Q: What does r2SCAN give for AlCl6Cs3 [Fm-3m]?
A: The calculated least direct gap is 5.41 eV.

Q: What does HSE06 give for ordered In2Te0.5Se2.5 [Pm]?
A: The calculated least direct gap is 1.73 eV.